At the rMS-RPBEl level, Al₂MnWO₈ (space group Cmmm, #65) shows a calculated width of the largest electronic gap close to E<sub>F</sub> of 1.006 eV and a calculated E<sub>LUMO</sub> − E<sub>HOMO</sub> of 1.006 eV.